Calculated properties

* β-Si3N4 (P63/m), Hf on Si's site next to Si on N's site, charge +3, Cs symmetry: PBEsol at r2SCAN's lattice (remark: further local modes may be missing) length of the shortest Si–N bond at the defect center 1.667 Å